1. BaPdInAl (space group R3m): PET-OMat-S (machine-learned potential) elastic constant C$_{44}$ 16.86 GPa, VRH Poisson's ratio 0.316, longitudinal sound speed in the polycrystalline material 3.431 km s⁻¹, transverse sound velocity v$_t$ of the polycrystalline aggregate 1.780 km s⁻¹, Debye temperature Θ$_D$ from the average sound velocity 196.4 K
2. trigonal CaSWO$_6$ (space group #143): SevenNet-0 (machine-learned potential) elastic constant C$_{44}$ 13.28 GPa, VRH Poisson's ratio 0.399, longitudinal sound speed in the polycrystalline material 3.643 km s⁻¹, transverse sound velocity v$_t$ of the polycrystalline aggregate 1.494 km s⁻¹, Debye temperature Θ$_D$ from the average sound velocity 206.9 K
3. tetragonal Sn$_2$CdMgP$_4$ (space group #82): PET-OMAD-S (machine-learned potential) elastic constant C$_{44}$ 38.80 GPa, VRH Poisson's ratio 0.295, longitudinal sound speed in the polycrystalline material 4.836 km s⁻¹, transverse sound velocity v$_t$ of the polycrystalline aggregate 2.607 km s⁻¹, Debye temperature Θ$_D$ from the average sound velocity 296.6 K
4. hexagonal SnZrCu (space group #186): PET-OMat-S (machine-learned potential) elastic constant C$_{44}$ 73.92 GPa, VRH Poisson's ratio 0.250, longitudinal sound speed in the polycrystalline material 4.801 km s⁻¹, transverse sound velocity v$_t$ of the polycrystalline aggregate 2.773 km s⁻¹, Debye temperature Θ$_D$ from the average sound velocity 343.2 K
5. CdBe6S7 (space group R3m): PET-MAD-S 1.6+D3(BJ) (machine-learned potential) elastic constant C$_{44}$ 43.78 GPa, VRH Poisson's ratio 0.251, longitudinal sound speed in the polycrystalline material 7.312 km s⁻¹, transverse sound velocity v$_t$ of the polycrystalline aggregate 4.218 km s⁻¹, Debye temperature Θ$_D$ from the average sound velocity 559.3 K
6. tetragonal Ag$_5$Sc (space group #123): MACE-MPA-0 (machine-learned potential) elastic constant C$_{44}$ 41.25 GPa, VRH Poisson's ratio 0.372
7. tetragonal Ni$_3$Y$_2$P$_4$ (space group #115): PET-OMat-S (machine-learned potential) elastic constant C$_{44}$ 95.66 GPa, VRH Poisson's ratio 0.243, longitudinal sound speed in the polycrystalline material 6.418 km s⁻¹, transverse sound velocity v$_t$ of the polycrystalline aggregate 3.739 km s⁻¹, Debye temperature Θ$_D$ from the average sound velocity 498.2 K
8. hexagonal ZnAgIn (space group #187): GGA-PBEsol elastic constant C$_{44}$ -6.19 GPa
9. tetragonal Hg$_3$MgO$_4$ (space group #139): MACE-MPA-0 (machine-learned potential) elastic constant C$_{44}$ 36.38 GPa, VRH Poisson's ratio 0.393
10. rhombohedral Li$_2$CsAsBr$_6$ (space group #148): PET-MAD-S 1.6 (machine-learned potential) elastic constant C$_{44}$ 4.48 GPa, VRH Poisson's ratio 0.282, longitudinal sound speed in the polycrystalline material 2.636 km s⁻¹, transverse sound velocity v$_t$ of the polycrystalline aggregate 1.452 km s⁻¹, Debye temperature Θ$_D$ from the average sound velocity 148.3 K
11. tetragonal Cu$_2$RhMo (space group #123): PET-MAD-S 1.6 (machine-learned potential) (remark: doubtful: the cell is unstable against strain in DFT) elastic constant C$_{44}$ 63.67 GPa, VRH Poisson's ratio 0.406
12. tetragonal Zn$_2$CoY$_3$ (space group #123): PET-OMat-S (machine-learned potential) elastic constant C$_{44}$ 30.00 GPa, VRH Poisson's ratio 0.293, longitudinal sound speed in the polycrystalline material 4.231 km s⁻¹, transverse sound velocity v$_t$ of the polycrystalline aggregate 2.290 km s⁻¹, Debye temperature Θ$_D$ from the average sound velocity 273.6 K
13. tetragonal Bi$_4$Au$_3$CuAg$_4$ (space group #121): MACE-MPA-0 (machine-learned potential) elastic constant C$_{44}$ 9.02 GPa, VRH Poisson's ratio 0.415, longitudinal sound speed in the polycrystalline material 2.505 km s⁻¹, transverse sound velocity v$_t$ of the polycrystalline aggregate 0.955 km s⁻¹, Debye temperature Θ$_D$ from the average sound velocity 113.8 K
14. hexagonal Zn$_4$YAl (space group #191): MACE-MPA-0 (machine-learned potential) elastic constant C$_{44}$ 8.14 GPa, VRH Poisson's ratio 0.367, longitudinal sound speed in the polycrystalline material 4.166 km s⁻¹, transverse sound velocity v$_t$ of the polycrystalline aggregate 1.911 km s⁻¹, Debye temperature Θ$_D$ from the average sound velocity 246.0 K
15. trigonal AlGa$_2$P$_2$As (space group #164): PET-OMAD-S (machine-learned potential) elastic constant C$_{44}$ 49.68 GPa, VRH Poisson's ratio 0.306, longitudinal sound speed in the polycrystalline material 5.366 km s⁻¹, transverse sound velocity v$_t$ of the polycrystalline aggregate 2.836 km s⁻¹, Debye temperature Θ$_D$ from the average sound velocity 366.9 K
16. TaNiCo4 (space group F-43m): GGA-PBEsol elastic constant C$_{44}$ 102.1 GPa, highest spin moment of any atom 0.987 μB, VRH Poisson's ratio 0.317, longitudinal sound speed in the polycrystalline material 5.717 km s⁻¹, transverse sound velocity v$_t$ of the polycrystalline aggregate 2.958 km s⁻¹, Debye temperature Θ$_D$ from the average sound velocity 437.6 K